Calculated properties

Calculations on Sn substituting for Cu (site 1 of 2) in Cu3PSe4 in Pmn21 (1 in 12) with r2SCAN meta-GGA yield a ΔE_sub of 1.33 eV. With GGA-PBEsol, we obtain for platinum on the palladium site (13-fold site) in orthorhombic Pd₃B in Pnma (site fraction 1/24) a ΔE_sub of 0.01 eV. With MACE-MPA-0 (machine-learned potential), we obtain for Co substituting for Pt in pyrite-type PtP2 in Pa-3 (1 in 8) a ΔE_sub of 1.10 eV. With GGA-PBEsol, we obtain for P substituting for O in antiperovskite Sr3SnO in Pm-3m (1 in 7) a ΔE_sub of 4.99 eV. Calculations on carbon on the nitrogen site (site 2 of 3) in rhombohedral Sc₄In₃N₇ in R3 (site fraction 1/14) with SevenNet-0 (machine-learned potential) yield a ΔE_sub of 2.27 eV. Calculations on bromine on the astatine site (2-fold site) in a sheet of LaAt₃ (site fraction 1/24) with GGA-PBEsol yield a ΔE_sub of -0.91 eV. With GGA-PBEsol, we obtain for palladium on the platinum site (next to 6 Bi) in trigonal Pt₂Bi₃Te in P3̄ (site fraction 1/12) a ΔE_sub of 0.15 eV. With r2SCAN meta-GGA, we obtain for Ge substituting for N (site 2 of 2) in Mg3N2 in Ia-3 (1 in 16) a ΔE_sub of 5.41 eV. With PET-OMat-S (machine-learned potential), we obtain for silver on the platinum site in tetragonal PtPd₂Ni₉ in P4/mmm (site fraction 1/4) a ΔE_sub of 1.11 eV. Calculations on lead on the titanium site in L12 TiAl₃ in Pm3̄m (site fraction 1/8) with WC (remark: doubtful: it includes the strain energy of another functional's geometry) yield a ΔE_sub of 3.74 eV. With PET-MAD-S 1.6 (machine-learned potential), we obtain for silicon on the germanium site (9-fold site) in orthorhombic Ca₅Ge₃H in Fmmm (site fraction 1/12) a ΔE_sub of 0.41 eV. Calculations on arsenic on the bismuth site in orthorhombic Hf₂Ni₂GaBi in Fdd2 (site fraction 1/4) with PET-MAD-S 1.6 (machine-learned potential) yield a ΔE_sub of -1.30 eV. With TM, we obtain for gallium on the germanium site in cubic CaYAuGe in F4̄3m (site fraction 1/8) (remark: doubtful: it includes the strain energy of another functional's geometry) a ΔE_sub of 0.29 eV. Calculations on germanium on the phosphorus site in triclinic In₂GaPAs₂ in P1 (site fraction 1/6) with optB86b-vdW (remark: doubtful: it includes the strain energy of another functional's geometry) yield a ΔE_sub of 1.21 eV. Calculations on Br substituting for Te (6-fold site) in As2Te3 in P-1 (1 in 21) with rev-vdW-DF2 (remark: doubtful: it includes the strain energy of another functional's geometry) yield a ΔE_sub of -0.62 eV. With rVV10, we obtain for Sb substituting for Se (site 3 of 7) in TiSn3SSe7 in Pm (1 in 14) (remark: doubtful: a label or description may not fit the structure that was computed) a ΔE_sub of 0.43 eV.